r2SCAN meta-GGA run on CaMgHgPb intermetallic [No. 216] finished: formation energy relative to the convex hull = 20 meV/atom
HSE06+SOC run on hexagonal Ge2Sb2Te5 [No. 164] finished: ratio of a-axis electrical conductivity to relaxation time at 900 K without doping = 1.7 ×10¹⁸ per Ω m s, intrinsic c-axis conductivity normalised by the relaxation time τ at 600 K = 0.054 ×10¹⁸ per Ω m s, intrinsic c-axis conductivity normalised by the relaxation time τ at 900 K = 0.51 ×10¹⁸ per Ω m s
r²SCAN+rVV10 run on Ba2CaIr intermetallic [No. 71] finished: asymmetry parameter of the electric field gradient at Ba = 0.01
r²SCAN+rVV10 run on CsHgI (cesium mercury iodide) [No. 164] finished: size of the Hg NMR quadrupolar coupling C_Q = 18.9 MHz, highest zero-field quadrupole resonance frequency of the Hg nuclei = 9.45 MHz